{"formula": "low-density amorphous InGaZnO₄ (4.75 g/cm³)", "case": "In atom (neighbours O at 2.10, 2.12, 2.13, 2.14 and 2.30 Å; H at 2.18 Å; nearest metal Zn at 2.85 Å; 2.18 Å from the defect) at an O vacancy holding two H (charge +1; as H2; the missing O was bonded to 2 In, 1 Ga and 1 Zn; nearest metals Zn at 2.2 Å, Ga at 2.3 Å, In at 2.6 Å, In at 2.6 Å and Ga at 3.2 Å)", "xc": "HSE06 on r²SCAN geometries", "remark": "a learned potential made the glass; this form is never the stable one in HSE06", "s-channel spin population in the atom's projector augmented-wave sphere [electrons]": 0.016, "p-orbital spin population in the atom's PAW sphere [electrons]": 0.015, "atomic d spin population ρd within the PAW radius [electrons]": 0.010}